DFT results

| compound | case | functional | remark | C 1s XPS peak shift in binding energy, with C bonded to 3 H and one N in vapor-phase Hf(NMe2)4 set to zero [eV] |
|---|---|---|---|---|
| OH-terminated α-cristobalite SiO₂(101) bearing 4.9 single Si–OH groups per square nanometer | C atom (in C6H18HfN3OZn; bonded to 3 H and N; one of 6 alike) of the adsorbed product of the step Zn-O-H* + Hf(NMe2)4 → Zn-O-Hf(NMe2)3* + HNMe2 (earlier: ZnMe2 binds at O-H and loses Me as CH4, then H2O replaces the grafted group's Me with OH, releasing CH4), areal coverage of 0.61 per square nanometer | PBEsol ΔSCF on r²SCAN+rVV10 geometries | not checked against measurements; the product may have lower forms | 0.54 |